Simulation summary

Mo₄S₃Te₅ (space group Pm, no. 6), +1.5% biaxial strain parallel to (001) by PET-OMAD-S+D3(BJ) (machine-learned potential) → energy relative to the unstrained structure 5.683 meV per atom, average in-plane stress (σ_xx + σ_yy)/2 (tensile > 0) 2.848 GPa